Simulation summary

r²SCAN gives NpO<sub>2</sub>(IO<sub>3</sub>) (space group Pna2<sub>1</sub>, #33) a mean Bader basin volume (Np) of 15.8 Å³, a mean Bader basin volume (I) of 18.6 Å³ and a mean Bader basin volume (O) of 16.3 Å³.
r2SCAN+rVV10 predicts that KSb<sub>5</sub>S<sub>8</sub> (space group Pc, #7) has a mean Bader basin volume (K) of 20.7 Å³, a mean Bader basin volume (Sb) of 22.9 Å³ and a mean Bader basin volume (S) of 28.3 Å³.
r2SCAN+U predicts that Mn7(PO4)6 (space group P-1) has a mean Bader basin volume (Mn) of 9.4 Å³, a mean Bader basin volume (P) of 2.8 Å³ and a mean Bader basin volume (O) of 14.3 Å³.
r²SCAN predicts that the Ba-Ag-Ga compound Ba<sub>2</sub>Ag<sub>7</sub>Ga<sub>2</sub> (space group C2/m, #12) has a mean Bader basin volume (Ba) of 28.1 Å³, a mean Bader basin volume (Ag) of 22.8 Å³ and a mean Bader basin volume (Ga) of 20.4 Å³.
r²SCAN predicts that MgRh2Sb (space group P4/mmm) has a mean Bader basin volume (Mg) of 5.1 Å³, a mean Bader basin volume (Rh) of 19.5 Å³ and a mean Bader basin volume (Sb) of 18.8 Å³.
r²SCAN predicts that the Hf-Ta-Rh compound Hf<sub>2</sub>Ta<sub>2</sub>Rh (space group I4/mmm, #139) has a mean Bader basin volume (Hf) of 14.9 Å³, a mean Bader basin volume (Ta) of 19.7 Å³ and a mean Bader basin volume (Rh) of 22.2 Å³.
r²SCAN predicts that Fe2RhGa (space group F-43m) has a mean Bader basin volume (Fe) of 11.2 Å³, a mean Bader basin volume (Rh) of 16.7 Å³ and a mean Bader basin volume (Ga) of 11.9 Å³.
r²SCAN gives the V-Al-Sn compound V<sub>12</sub>AlSn<sub>3</sub> (space group Pmmm, #47) a mean Bader basin volume (V) of 13.5 Å³, a mean Bader basin volume (Al) of 15.8 Å³ and a mean Bader basin volume (Sn) of 23.1 Å³.
r²SCAN gives GaCr2V2S8 (space group Imm2) a mean Bader basin volume (Ga) of 12.9 Å³, a mean Bader basin volume (Cr) of 9.5 Å³, a mean Bader basin volume (V) of 9.3 Å³ and a mean Bader basin volume (S) of 23.6 Å³.
r²SCAN gives the Rh-Ir-Ga compound RhIr<sub>2</sub>Ga<sub>3</sub> (space group P4/mmm, #123) a mean Bader basin volume (Rh) of 16.0 Å³, a mean Bader basin volume (Ir) of 18.1 Å³ and a mean Bader basin volume (Ga) of 10.1 Å³.
r²SCAN gives the calcium lanthanum ruthenium boride CaLaRu<sub>6</sub>B<sub>4</sub> (space group Pmmm, #47) a mean Bader basin volume (Ca) of 12.1 Å³, a mean Bader basin volume (La) of 18.3 Å³, a mean Bader basin volume (Ru) of 16.2 Å³ and a mean Bader basin volume (B) of 8.1 Å³.
r²SCAN predicts that Li3Y2TiS6 (space group C2/m) has a mean Bader basin volume (Li) of 3.8 Å³, a mean Bader basin volume (Y) of 13.9 Å³, a mean Bader basin volume (Ti) of 10.2 Å³ and a mean Bader basin volume (S) of 30.1 Å³.
r2SCAN+rVV10 predicts that C<sub>36</sub>H<sub>26</sub>Cd<sub>2</sub>Cl<sub>4</sub>N<sub>8</sub> (space group P-1, #2) has a mean Bader basin volume (Cd) of 17.2 Å³, a mean Bader basin volume (C) of 10.0 Å³, a mean Bader basin volume (N) of 13.0 Å³, a mean Bader basin volume (H) of 6.0 Å³ and a mean Bader basin volume (Cl) of 34.3 Å³.
r2SCAN+rVV10 gives the silver lead mercury chloride Ag<sub>2</sub>PbHgCl<sub>6</sub> (space group R3, #146) a mean Bader basin volume (Ag) of 19.6 Å³, a mean Bader basin volume (Pb) of 24.2 Å³, a mean Bader basin volume (Hg) of 20.2 Å³ and a mean Bader basin volume (Cl) of 28.6 Å³.
r2SCAN+rVV10 predicts that C10H12N4O3 (space group P21) has a mean Bader basin volume (C) of 7.6 Å³, a mean Bader basin volume (H) of 5.3 Å³, a mean Bader basin volume (O) of 14.9 Å³ and a mean Bader basin volume (N) of 13.7 Å³.
r²SCAN predicts that W2Rh4Pt3 (space group C2/m) has a mean Bader basin volume (W) of 12.7 Å³, a mean Bader basin volume (Rh) of 14.4 Å³ and a mean Bader basin volume (Pt) of 16.4 Å³.
r2SCAN+rVV10 gives AgHg2InTe4 (space group I-42m) a mean Bader basin volume (Ag) of 25.6 Å³, a mean Bader basin volume (Hg) of 29.8 Å³, a mean Bader basin volume (In) of 25.0 Å³ and a mean Bader basin volume (Te) of 40.6 Å³.
r2SCAN+rVV10 gives C<sub>18</sub>H<sub>20</sub>N<sub>2</sub>NiO<sub>4</sub> (space group P-1, #2) a mean Bader basin volume (N) of 10.9 Å³, a mean Bader basin volume (H) of 5.9 Å³, a mean Bader basin volume (Ni) of 11.6 Å³, a mean Bader basin volume (C) of 9.5 Å³ and a mean Bader basin volume (O) of 13.8 Å³.
r²SCAN predicts that Cu<sub>2</sub>ZrSeS<sub>2</sub> (space group C2/m, #12) has a mean Bader basin volume (Cu) of 13.4 Å³, a mean Bader basin volume (Zr) of 12.9 Å³, a mean Bader basin volume (Se) of 27.3 Å³ and a mean Bader basin volume (S) of 24.4 Å³.
r²SCAN gives the potassium yttrium uranium oxide K<sub>3</sub>YU<sub>2</sub>O<sub>9</sub> (space group P-3m1, #164) a mean Bader basin volume (K) of 18.4 Å³, a mean Bader basin volume (Y) of 12.5 Å³, a mean Bader basin volume (U) of 14.2 Å³ and a mean Bader basin volume (O) of 15.6 Å³.
r2SCAN+U predicts that Ra<sub>2</sub>NpO<sub>2</sub>(PO<sub>4</sub>)<sub>2</sub> (space group C2/m, #12) has a mean Bader basin volume (Ra) of 28.8 Å³, a mean Bader basin volume (Np) of 14.7 Å³, a mean Bader basin volume (P) of 2.9 Å³ and a mean Bader basin volume (O) of 16.5 Å³.
r2SCAN+U+rVV10 predicts that the rubidium manganese chloride Rb<sub>2</sub>MnCl<sub>6</sub> (space group Fm-3m, #225) has a mean Bader basin volume (Rb) of 25.9 Å³, a mean Bader basin volume (Mn) of 8.3 Å³ and a mean Bader basin volume (Cl) of 28.7 Å³.
r2SCAN+U gives the lanthanum zinc titanium oxide LaZn<sub>3</sub>Ti<sub>4</sub>O<sub>12</sub> (space group Im-3, #204) a mean Bader basin volume (La) of 16.0 Å³, a mean Bader basin volume (Zn) of 9.7 Å³, a mean Bader basin volume (Ti) of 6.9 Å³ and a mean Bader basin volume (O) of 11.6 Å³.
r²SCAN gives the Fe-Pd-Cu compound FePd<sub>6</sub>Cu (space group P4/mmm, #123) a mean Bader basin volume (Fe) of 10.5 Å³, a mean Bader basin volume (Pd) of 15.4 Å³ and a mean Bader basin volume (Cu) of 11.4 Å³.
r²SCAN predicts that the iron gallium selenide FeGa<sub>2</sub>Se<sub>4</sub> (space group P-42m, #111) has a mean Bader basin volume (Fe) of 14.7 Å³, a mean Bader basin volume (Ga) of 14.7 Å³ and a mean Bader basin volume (Se) of 31.4 Å³.
r2SCAN+rVV10 predicts that Ba<sub>2</sub>SnTe<sub>2</sub>Se<sub>2</sub> (space group P2<sub>1</sub>/m, #11) has a mean Bader basin volume (Ba) of 28.4 Å³, a mean Bader basin volume (Sn) of 21.7 Å³, a mean Bader basin volume (Te) of 48.8 Å³ and a mean Bader basin volume (Se) of 35.3 Å³.
r2SCAN+U predicts that the potassium iron neptunium oxide K<sub>2</sub>FeNp<sub>3</sub>O<sub>12</sub> (space group P-1, #2) has a mean Bader basin volume (K) of 22.6 Å³, a mean Bader basin volume (Fe) of 7.5 Å³, a mean Bader basin volume (Np) of 14.1 Å³ and a mean Bader basin volume (O) of 16.3 Å³.
r²SCAN predicts that Ruddlesden-Popper Sr2ZrO4 (space group I4/mmm) has a mean Bader basin volume (Sr) of 17.7 Å³, a mean Bader basin volume (Zr) of 9.6 Å³ and a mean Bader basin volume (O) of 15.8 Å³.
r²SCAN predicts that the Co-Rh-Ga compound CoRh<sub>4</sub>Ga<sub>5</sub> (space group P4/mmm, #123) has a mean Bader basin volume (Co) of 12.2 Å³, a mean Bader basin volume (Rh) of 16.2 Å³ and a mean Bader basin volume (Ga) of 11.0 Å³.
r²SCAN gives the Mg-Pd-Al-Sn compound Mg<sub>3</sub>PdAl<sub>3</sub>Sn<sub>2</sub> (space group P-62m, #189) a mean Bader basin volume (Mg) of 6.9 Å³, a mean Bader basin volume (Pd) of 36.6 Å³, a mean Bader basin volume (Al) of 12.6 Å³ and a mean Bader basin volume (Sn) of 42.2 Å³.
r²SCAN gives SrMg5Pt2 (space group Immm) a mean Bader basin volume (Sr) of 21.6 Å³, a mean Bader basin volume (Mg) of 10.4 Å³ and a mean Bader basin volume (Pt) of 53.7 Å³.
r²SCAN predicts that LaY3V4O16 (space group C222) has a mean Bader basin volume (La) of 17.2 Å³, a mean Bader basin volume (Y) of 12.2 Å³, a mean Bader basin volume (V) of 7.5 Å³ and a mean Bader basin volume (O) of 15.4 Å³.